Sc₄PdGa₃(110) slab (P4/mmm), slab thickness = 11.7 Å
functional: DFT-HSE06
electronic density of states near the Fermi level (within about 0.2 eV): 0.459 states/eV per atom

AuN2Te (P-1)
functional: HSE06+D3(BJ)
remark: doubtful
effective mass of electrons: 0.70 m_e

Mg₄Pd₂Ag₃ (P-3m1)
functional: MACE-MPA-0 (machine-learned potential)
remark: without LO-TO splitting
highest-frequency Γ mode without LO–TO splitting: 246 cm-1

TaNb2Cd2 (I4/mmm)
functional: PET-MAD-S 1.6 (machine-learned potential)
volume per atom: 19.2 Å³/atom

CsAg3F6 (P1)
functional: HISS
computed maximum gap around the Fermi energy: 3.069 eV
computed occupied-unoccupied gap: 0.000 eV

Sr₃BiO₆ (R-3), tin substituting for bismuth, 1/4 substitution
functional: vdW-DF-C09
remark: doubtful: it includes the strain energy of another functional's geometry
ΔE_sub: -0.81 eV

TiHf₅NbC₇ (Cm)
functional: DFT-r2SCAN
length of lattice vector a: 5.610 Å
length of lattice vector b: 3.239 Å
cell parameter along the c axis: 18.55 Å

CeRuAsO(101) slab (P4/nmm), slab thickness = 10.8 Å
functional: PET-OMat-S (machine-learned potential)
surface energy: 1.37 J m⁻²

InGa2AlO6 (C2/c)
functional: r²SCAN+rVV10
effective mass of electrons: 0.28 m_e

Sr₂Rh, (111)-oriented film, ~8 Å thick, outermost Sr replaced by Na
functional: DFT-HSE06
remark: doubtful: the k-mesh, or the interpolation on it, may be too coarse
computed energy gap: 0.54 eV

Y₃Pd₂Zn (P-3m1)
functional: DFT-r2SCAN
electronic density of states near the Fermi level (within about 0.4 eV): 0.614 states/eV per atom

Rh₉BiP₅ (P1), dopants close together
functional: DFT-PBEsol
electronic density of states near the Fermi level (within about 0.4 eV): 0.435 states/eV per atom
defect pairing energy (negative when pairing is favourable): 0.831 eV